Computed values

Calculations on Zn-site-doped ZnO (P63mc, [Re]/([Re]+[Zn]) = 2.78%, N_Re = 1.2×10²¹ cm⁻³) (periodic array of neutral dopants, at the undoped r2SCAN lattice, fourth-lowest competing form, site symmetry 3m) with DFT (r2SCAN) (remark: not checked against measurements) yield a ΔE with respect to the energetically preferred structure of site symmetry 1 of 0.34 eV, a mean nearest-neighbour distance of rhenium of 2.107 Å, a shortest Re nearest-neighbor distance of 2.089 Å, a maximum Re–ligand bond length of 2.131 Å, a distance of Re from the ideal lattice position of 0.31 Å and a net magnetisation per impurity atom of 4.08 Bohr magnetons.